Calculated properties

With PW91, we obtain for the (110) surface plane of BNbO4 (I4_1/amd, No. 141) (thickness t = 8.9 Å) an E_vac − E_VBM of 7.94 eV.
Calculations on the (11-20) surface plane of ordered Hg0.5Cd0.5Se (P3m1, No. 156) (thickness t = 4.4 Å) with DFT-PBE yield an E_vac − E_VBM of 5.71 eV.
With DFT-r2SCAN, we obtain for the (11-20) surface plane of ordered In0.8Al0.2P0.2As0.8 (R3m, No. 160) (thickness t = 8.6 Å) an E_vac − E_VBM of 5.33 eV.
With r2SCAN+D4, we obtain for the (11-20) surface plane of InGa2AsSb2 (P3m1, No. 156) (thickness t = 6.6 Å) an E_vac − E_VBM of 4.99 eV.
Calculations on a 2D slab of SnPtS4 (C2/m, No. 12) (layer count 2) with rev-vdW-DF2 yield an E_vac − E_VBM of 6.20 eV.
With PBE+D3, we obtain for a 2D slab of In5GaSe6 (Cm, No. 8) (layer count 2) (remark: doubtful) an E_vac − E_VBM of 5.66 eV.
With DFT-PBEsol, we obtain for the (010) surface plane of ordered GeS0.5Te0.5 (Cm, No. 8) (thickness t = 17.9 Å) an E_vac − E_VBM of 4.68 eV.
Calculations on the (11-20) surface plane of wurtzite BeO (P6_3mc, No. 186) (thickness t = 5.4 Å) with SCAN yield an E_vac − E_VBM of 7.71 eV.